Calculated properties

crystal; symmetry; system; method; result
Ni3MnN; Pm-3m; double counting: fixed, kelvin: 600; PBEsol+DMFT at 600 K with a fixed double counting; share of the density of states projected onto magnetic ions at the poorer gap edge in dynamical mean-field theory (0 if there is no gap or a wide band sets it) 0.0 %
Mn2GeO4; Pbam; double counting: following, kelvin: 600; PBEsol+DMFT at 600 K; share of the density of states projected onto magnetic ions at the poorer gap edge in dynamical mean-field theory (0 if there is no gap or a wide band sets it) 0.0 %
TiFeAs; Pnma; double counting: fixed, kelvin: 600; PBEsol+DMFT at 600 K with a fixed double counting; share of the density of states projected onto magnetic ions at the poorer gap edge in dynamical mean-field theory (0 if there is no gap or a wide band sets it) 0.0 %
Li2CoSiO4; I-4; double counting: following, kelvin: 600; PBEsol+DMFT at 600 K; "share of the density of states projected onto magnetic ions at the poorer gap edge in dynamical mean-field theory (0 if there is no gap or a wide band sets it) 85 %; mean persistent Co moment (DMFT) 2.9 Bohr magnetons"